DFT results

CoY2Ge3 (space group Cm, no. 8)
functional: DFT (LDA)
density of states within about 0.2 eV of the Fermi level: 0.575 states/eV per atom

CoNiGe2Si2 (space group R-3m)
functional: DFT-PBEsol
resistivity times mean free path, ρλ (in the basal plane): 15.33 10⁻¹⁶ Ω m²
resistivity times mean free path, ρλ (along c): 17.76 10⁻¹⁶ Ω m²
Poisson's ratio (Hill average): 0.319
longitudinal speed of sound in a polycrystal: 6.062 km/s
transverse speed of sound in a polycrystal: 3.126 km/s
elastic Debye temperature: 435.4 K

SnRhMnTi (space group F-43m, no. 216)
functional: SCAN
remark: doubtful: the gap is so narrow that the bands may be inverted
mean electron mass: 1.79 m_e

PtMgPb3Te5 (space group R3m, no. 160)
functional: BEEF-vdW
theoretical band gap: 0.00 eV